First-principles data

amorphous InGaZnO4 (cooled at 3 K/ps), O atom (bonded to 2 In and 2 Ga at 1.88 to 2.41 Å), defect-free, quenched sample 7 by HSE06 on r2SCAN geometries (remark: such values missed their lab check; a learned potential made the glass) => quadrupole coupling C_Q of ¹⁷O -4.04 MHz